AM05 predicts that Ta2Ni2Au (space group P4/mbm) has a calculated electronic band gap of 0.00 eV.
DFT (r2SCAN) predicts that CsRbAu6Se4 (space group Cm) has an average volume per atom of 25.8 Å^3/atom.
DFT (PBEsol) gives Cs2U2O7 (space group C2/m) (under biaxial strain of +0.75% in the (001) plane) a strain energy per atom of 1.313 meV atom⁻¹ and a direction-averaged in-plane stress σ_ip (positive for tension) of 1.420 GPa.
GAM gives monoclinic ZnWO4 (under biaxial strain of +2% in the (010) plane) (remark: doubtful) a directional harmonic mean hole mass ⟨1/m_h*⟩⁻¹ of 2.142 m_0.
rev-vdW-DF2 predicts that AlTe2 (space group P-1) has a compression modulus of 19 GPa.
DFT-LDA gives La4MoSbSe2 (space group P2/m) a DOS within ~0.2 eV of E_F of 0.954 states/eV per atom and a maximum atom-resolved spin moment of 0.000 Bohr magnetons.
MACE-MPA-0 (machine-learned potential) predicts that Ta2NbGe2 (space group P4/mbm) has an average volume per atom of 16.4 Å^3/atom.
hybrid DFT (HSE06) predicts that Ba2Pt3CuSn4 (space group P-4m2) (under uniaxial strain of +3% in the [001] direction) has an average volume per atom of 24.3 Å^3/atom.